Simulation summary

r2SCAN run on hexagonal YPtGa (P6̄2m) finished: ΔEf = -1.17 eV per atom
r2SCAN+rVV10 run on orthorhombic CsCu₂Cl₃ (Cmcm) finished: ΔEf = -1.21 eV per atom
r2SCAN+rVV10 run on orthorhombic ordered Hg₀.₆Zn₀.₄Te (Imm2) finished: bulk elastic modulus = 46 GPa
r2SCAN+U+rVV10 run on Mn3O(OH)5 (P1) finished: calculated density = 3.65 g/cm3
r2SCAN+U run on tetragonal LiNiMnF₆ (P4₂nm) finished: ΔEf = -2.71 eV per atom
r2SCAN+U run on monoclinic TlFeF₄ (P2₁/m) finished: ΔEf = -2.44 eV per atom
r2SCAN+rVV10 run on monoclinic CsZr₂Se₄ (P2/m) finished: net magnetization = 0.00 μB per atom
PBE run on hexagonal MnFe₃ (P6₃/mmc), spin-paired calculation finished: ΔEf = 0.04 eV per atom